| Crystal | Symmetry | Case | Theory | Principal component of A(¹⁴N) with the smallest absolute value [MHz] | Nitrogen-14 hyperfine interaction tensor eigenvalue with the middle absolute value [MHz] | Principal ¹⁴N hyperfine coupling constant of largest magnitude [MHz] | Core contribution to A_iso(¹⁴N) [MHz] |
|---|---|---|---|---|---|---|---|
| h-boron nitride | P63/mmc | magnesium–vacancy defect pair (Mg_{B}–V_{N}), at the measured lattice, charge +1, spin 1/2, about Cs symmetry, nucleus: N with 3 B at 1.44 to 1.45 Å, 2.45 Å from the atom with the most spin, mean of 2 alike | hybrid DFT (HSE06) | 3.44 | 3.53 | 8.49 | -1.49 |
| aluminium nitride (AlN) | - | scandium–vacancy defect pair (Sc_{Al}–V_{Al}), charge -2, spin 1/2, about C1 symmetry, nucleus: N with 4 Al at 1.88 to 1.90 Å, 2.89 Å from the atom with the most spin | hybrid DFT (HSE06) | 2.11 | 2.11 | 7.83 | -1.71 |
| gallium mononitride (GaN) | - | manganese–hydrogen defect pair (Mn_{Ga}–H_{i}), charge +1, spin 2, about Cs symmetry, nucleus: N with 4 Ga at 1.98 to 2.02 Å and 1 Mn at 2.43 Å, 2.43 Å from the atom with the most spin | hybrid DFT (HSE06) | 5.42 | 5.81 | 8.28 | -0.70 |